Computed values

r²SCAN+rVV10 gives NpCs2Te3 (#63) an electron effective mass for density of states calculations of 2.5 m_e, an effective DOS Nc (T = 300 K) of 9.9e+19 cm^-3, a gap to the next-higher conduction band in the same spin channel of 0.11 eV, an effective mass (holes) of 0.29 m_e, a valence band DOS mass of 3.9 m_e and a VB effective density of states at room temperature of 2e+20 cm^-3.
r²SCAN+rVV10 gives SrLiBrCl2 (#11) an electron effective mass for density of states calculations of 0.41 m_e, an effective DOS Nc (T = 300 K) of 6.6e+18 cm^-3, an energy separation to the next conduction band of 0.30 eV, an effective mass (holes) of 3.1 m_e, a valence band DOS mass of 3.4 m_e and a VB effective density of states at room temperature of 1.6e+20 cm^-3.
DFT (r2SCAN) predicts that Ag2SiS3 (#14) has an electron effective mass for density of states calculations of 0.27 m_e, an effective DOS Nc (T = 300 K) of 3.6e+18 cm^-3, an energy separation to the next conduction band of 0.96 eV, an effective mass (holes) of 2.0 m_e, a valence band DOS mass of 3.3 m_e and a VB effective density of states at room temperature of 1.5e+20 cm^-3.
DFT (r2SCAN) gives CrNa2KH6 (#14) an electron effective mass for density of states calculations of 0.50 m_e, an effective DOS Nc (T = 300 K) of 8.9e+18 cm^-3, a gap to the next-higher conduction band in the same spin channel of 0.52 eV, an opposite-spin CB edge relative to the overall CB minimum of 0.78 eV, a valence band DOS mass of 33 m_e and a VB effective density of states at room temperature of 4.7e+21 cm^-3.
r²SCAN+rVV10 gives SrAg2SnBr6 (R-3) an electron effective mass for density of states calculations of 1.4 m_e, an effective DOS Nc (T = 300 K) of 3.9e+19 cm^-3, an energy separation to the next conduction band of 0.34 eV, an effective mass (holes) of 2.7 m_e, a valence band DOS mass of 7.7 m_e and a VB effective density of states at room temperature of 5.4e+20 cm^-3.
DFT (r2SCAN) gives AgZn3GaS5 (P1) an electron effective mass for density of states calculations of 0.20 m_e, an effective DOS Nc (T = 300 K) of 2.2e+18 cm^-3, an energy separation to the next conduction band of 0.89 eV, an effective mass (holes) of 1.7 m_e, a valence band DOS mass of 2.1 m_e and a VB effective density of states at room temperature of 7.7e+19 cm^-3.
DFT (r2SCAN) predicts that CsVO8N2 (#19) has an electron effective mass for density of states calculations of 8.1 m_e, an effective DOS Nc (T = 300 K) of 5.8e+20 cm^-3, an energy separation to the next conduction band of 0.00 eV, an effective mass (holes) of 31 m_e, a valence band DOS mass of 16 m_e and a VB effective density of states at room temperature of 1.6e+21 cm^-3.
DFT (r2SCAN) gives rhodium phosphate (#74) an electron effective mass for density of states calculations of 2.9 m_e, an effective DOS Nc (T = 300 K) of 1.3e+20 cm^-3, an energy separation to the next conduction band of 0.06 eV, an effective mass (holes) of 3.6 m_e, a valence band DOS mass of 4.7 m_e and a VB effective density of states at room temperature of 2.6e+20 cm^-3.
DFT (r2SCAN) predicts that NaRhSe2 (P-3m1) has an electron effective mass for density of states calculations of 1.1 m_e, an effective DOS Nc (T = 300 K) of 3e+19 cm^-3, an energy separation to the next conduction band of 1.23 eV, an effective mass (holes) of 1.5 m_e, a valence band DOS mass of 6.8 m_e and a VB effective density of states at room temperature of 4.4e+20 cm^-3.
r²SCAN+rVV10 gives Ga2BaTe4 (#125) an electron effective mass for density of states calculations of 0.24 m_e, an effective DOS Nc (T = 300 K) of 3e+18 cm^-3, an energy separation to the next conduction band of 1.99 eV, an effective mass (holes) of 0.74 m_e, a valence band DOS mass of 1.8 m_e and a VB effective density of states at room temperature of 5.9e+19 cm^-3.
DFT (r2SCAN) predicts that KRuO4 (I41/a) has an electron effective mass for density of states calculations of 6.8 m_e, an effective DOS Nc (T = 300 K) of 4.4e+20 cm^-3, a gap to the next-higher conduction band in the same spin channel of 0.30 eV, an effective mass (holes) of 23 m_e, a valence band DOS mass of 25 m_e and a VB effective density of states at room temperature of 3.2e+21 cm^-3.
DFT (r2SCAN) predicts that Mg2MnNpO8 (Cmmm) has an electron effective mass for density of states calculations of 4.7 m_e, an effective DOS Nc (T = 300 K) of 2.5e+20 cm^-3, a gap to the next-higher conduction band in the same spin channel of 0.05 eV, an opposite-spin CB edge relative to the overall CB minimum of 0.22 eV, an effective mass (holes) of 4.2 m_e and a valence band DOS mass of 3.8 m_e.
r²SCAN+rVV10 predicts that RbNaOsCl6 (C2) has an electron effective mass for density of states calculations of 17 m_e, an effective DOS Nc (T = 300 K) of 1.8e+21 cm^-3, a gap to the next-higher conduction band in the same spin channel of 0.00 eV, an effective mass (holes) of 9.1 m_e, a valence band DOS mass of 10 m_e and a VB effective density of states at room temperature of 8e+20 cm^-3.
r²SCAN+rVV10 predicts that ThLi2Br6 (#162) has an electron effective mass for density of states calculations of 17 m_e, an effective DOS Nc (T = 300 K) of 1.7e+21 cm^-3, an energy separation to the next conduction band of 0.07 eV, an effective mass (holes) of 2.7 m_e, a valence band DOS mass of 5.0 m_e and a VB effective density of states at room temperature of 2.8e+20 cm^-3.
r²SCAN+rVV10 gives K2LiVSe4 (Fddd) an electron effective mass for density of states calculations of 2.2 m_e, an effective DOS Nc (T = 300 K) of 8e+19 cm^-3, an energy separation to the next conduction band of 0.02 eV, an effective mass (holes) of 1.5 m_e, a valence band DOS mass of 3.2 m_e and a VB effective density of states at room temperature of 1.5e+20 cm^-3.
DFT (r2SCAN) gives PaKOS2 (#123) an electron effective mass for density of states calculations of 14 m_e, an effective DOS Nc (T = 300 K) of 1.3e+21 cm^-3, an energy separation to the next conduction band of 0.00 eV, an effective mass (holes) of 0.62 m_e, a valence band DOS mass of 0.97 m_e and a VB effective density of states at room temperature of 2.4e+19 cm^-3.